{"compound": "LiSc(CN2)2", "space_group": "P2/m", "method": "r²SCAN+rVV10", "remark": "without LO-TO splitting", "highest-frequency Γ mode without LO–TO splitting [cm-1]": 2086}
{"compound": "zircon ThGeO4", "method": "DFT-r2SCAN", "remark": "without LO-TO splitting", "highest-frequency Γ mode without LO–TO splitting [cm-1]": 827}